[HSE06 on r²SCAN geometries] indium gallium oxide (amorphous, 1 In per 5 Ga), H atom (neighbours Ga at 1.58 Å (which has 4 O); nearest O at 2.46 and 2.54 Å) at an O vacancy holding one H (charge 0; as H on metal; the missing O was bonded to 3 Ga; nearest metals Ga at 1.8 Å, Ga at 2.1 Å, Ga at 2.1 Å, In at 3.2 Å and Ga at 3.4 Å) (remark: a learned potential made the glass; it may ionize in a larger cell; this form is never the stable one in HSE06): s-channel spin population in the atom's projector augmented-wave sphere = 0.016 electrons
[LAK on r²SCAN geometries] gallium zinc oxide (amorphous, 2 Ga per 1 Zn), O atom (neighbours Ga at 1.88 Å (which has 3 O), Ga at 1.90 Å (5 O), Zn at 2.04 Å (5 O); 3.01 Å from the defect) at an O vacancy (charge +1; the missing O was bonded to 2 Ga and 1 Zn; nearest metals Ga at 1.9 Å, Zn at 2.2 Å, Ga at 2.7 Å, Ga at 3.1 Å and Ga at 3.3 Å) (remark: a learned potential made the glass; this form is never the stable one in HSE06): s-channel spin population in the atom's projector augmented-wave sphere = 0.005 electrons, l = 1 projected spin population in the atom's PAW augmentation sphere = 0.059 electrons
[r2SCAN] InGaZnO₄ (amorphous, low density, 4.75 g/cm³), O atom (neighbours Ga at 1.87 Å (which has 4 O), In at 2.06 Å (3 O), In at 2.18 Å (5 O); 3.45 Å from the defect) at an O vacancy holding one H (charge 0; as H on metal; the missing O was bonded to 2 In and 1 Zn; nearest metals In at 1.6 Å, Zn at 2.4 Å, In at 2.4 Å, Ga at 3.0 Å and In at 3.7 Å) (remark: a learned potential made the glass; it may ionize in a larger cell; this form is never the stable one in HSE06): s-channel spin population in the atom's projector augmented-wave sphere = 0.006 electrons, l = 1 projected spin population in the atom's PAW augmentation sphere = 0.043 electrons
[r2SCAN] indium gallium oxide (amorphous, 1 In per 2 Ga), Ga atom (neighbours O at 1.81, 1.85 and 1.90 Å; H at 1.58 Å; nearest metal In at 2.95 Å; 1.58 Å from the defect) at an O vacancy holding one H (charge 0; as H on metal; the missing O was bonded to 1 In and 3 Ga; nearest metals Ga at 1.4 Å, Ga at 2.2 Å, In at 2.3 Å, Ga at 2.7 Å and Ga at 3.3 Å) (remark: a learned potential made the glass; it may ionize in a larger cell; this form is never the stable one in HSE06): s-channel spin population in the atom's projector augmented-wave sphere = 0.043 electrons, l = 1 projected spin population in the atom's PAW augmentation sphere = 0.044 electrons, net spin of d character in the atom's projector augmented-wave sphere = 0.001 electrons
[LAK on r²SCAN geometries] amorphous phase of In-Ga-Zn-O with 3:1:1 cation stoichiometry, O atom (neighbours Ga at 1.85 Å (which has 5 O), Zn at 2.06 Å (5 O), In at 2.11 Å (4 O), In at 2.20 Å (6 O); 3.53 Å from the defect) at an O vacancy holding one H (charge 0; as H on metal; the missing O was bonded to 3 In; nearest metals In at 2.0 Å, In at 2.1 Å, In at 2.1 Å, Ga at 3.5 Å and In at 3.8 Å) (remark: a learned potential made the glass; it may ionize in a larger cell; this form is never the stable one in HSE06): s-channel spin population in the atom's projector augmented-wave sphere = 0.011 electrons, l = 1 projected spin population in the atom's PAW augmentation sphere = 0.080 electrons
[HSE06 on r²SCAN geometries] amorphous In-Ga-Zn oxide (In:Ga:Zn = 1:3:2), In atom (neighbours O at 2.05, 2.11, 2.13 and 2.22 Å; nearest metal Ga at 3.11 Å; 2.06 Å from the defect) at an O vacancy with one H 2.4 Å away (charge 0; as H on metal; the missing O was bonded to 2 In, 1 Ga and 1 Zn; the metals nearest to the vacant site are In at 2.0 Å, In at 2.1 Å, Ga at 2.2 Å, Zn at 2.5 Å and Zn at 3.6 Å) (remark: a learned potential made the glass; this form is never the stable one in HSE06): s-channel spin population in the atom's projector augmented-wave sphere = 0.027 electrons, l = 1 projected spin population in the atom's PAW augmentation sphere = 0.021 electrons, net spin of d character in the atom's projector augmented-wave sphere = 0.006 electrons